Simulation summary

Task: estimate the DFT (r2SCAN) result for RbSm2CuS4 (Cmcm, orthorhombic).
Answer: highest polar longitudinal frequency 326 cm-1

Task: estimate the DFT (r2SCAN) result for BaMgTe2O7 (Ama2, orthorhombic).
Answer: refractive indices for light polarised (along a) 1.935, refractive indices for light polarised (along b) 1.843 and refractive indices for light polarised (along c) 2.035